Simulation summary

Formula, System, Method, Remark, E_ads (negative for stable adsorption) [eV]
"aniline adsorbed on bare α-quartz SiO2(0001), closed by siloxane bridges", "adsorbed without dissociation, 0.70/nm²", RPA+rSE@PBEsol//r2SCAN+rVV10, not checked against measurements, -0.45